Simulation summary

| compound | system | functional | remark | result |
|---|---|---|---|---|
| SiO2 (amorphous, dried, strained and exposed Si, free OH: 1.4/nm²) | surface O atom (bonded to H and Si; donating an H bond to O; 2.5 Å below the adsorbate-free surface's top heavy atom) beside reacted CF3COOH (split into C2F3O2 (on Si) and H (on O)), surface coverage 0.69 nm⁻² | PBEsol ΔSCF on r2SCAN+rVV10 geometries | its lab check passed, but had no case like this; one small patch, and a learned potential made the glass; the surface is metastable, as it has a lower form; other products may be lower | core-level O 1s binding energy (from the vacuum level of the adsorbate-free surface, calibrated to one measured line) 537.82 eV; core-level O 1s binding-energy shift (relative to the substrate's own line) -0.35 eV |
| hydroxylated monoclinic HfO2(-111) surface (2.3 terminal OH/nm², 2.3 bridging OH/nm²) | surface O atom (bonded to Hf, and to Hf of the adsorbate; accepting an H bond from O; 0.1 Å above the adsorbate-free surface's top heavy atom) beside the adsorbed product of the step O-H* + Hf(MeCp)2Me(OMe) → O-Hf(MeCp)2Me* + MeOH, surface coverage 0.76 nm⁻² | r2SCAN ΔSCF on r2SCAN+rVV10 geometries | its lab check passed, but had no case like this; the product may have lower forms | core-level O 1s binding energy (from the vacuum level of the adsorbate-free surface, calibrated to one measured line) 534.55 eV; core-level O 1s binding-energy shift (relative to the substrate's own line) -0.65 eV; initial-state part of the O 1s shift (relative to the substrate's own line) -0.59 eV; final-state (screening) part of the O 1s shift (relative to the substrate's own line) -0.06 eV |